## orthorhombic HfSi3C4 [Amm2], Pm order
AK13 results
calculated band gap: 1.5 eV

## tetragonal NbMo7 [P4/mmm], at 10 GPa
WC results
calculated band gap: 0.0 eV

## tetragonal Mg2Sn2STe3 [P4mm]
LDA (VWN) results
remark: doubtful: the gap is so narrow that the bands may be crossed or inverted
calculated band gap: 0.1 eV

## HfIrCu [Cmcm]
HISS results
calculated band gap: 0.0 eV

## monoclinic TaCl4 [C2/m]
r2SCAN+rVV10 results
calculated band gap: 1.4 eV

## tetragonal Y3Ru2Al [P4/mmm]
HSE06 results
calculated band gap: 0.0 eV

## Hf3Ru4Al [R-3m]
PBEsol+SOC results
calculated band gap: 0.0 eV

## monoclinic Ni3Pd3InSn [Pm], +2% biaxial strain in the (010) plane, other dimensions held
vdW-DF2 results
calculated band gap: 0.0 eV

## monoclinic PbSnHgSe3 [P2_1/m]
PBE0 results
calculated band gap: 1.6 eV

## orthorhombic TaNb3Au8 [Immm]
PBEsol results
calculated band gap: 0.0 eV

## trigonal AgCo4Ni3 [P3m1], -2.25% biaxial strain in the (0001) plane, other dimensions held
PBEsol results
calculated band gap: 0.0 eV

## orthorhombic PdAu5Zn4 [Cmmm]
HSE06 results
calculated band gap: 0.0 eV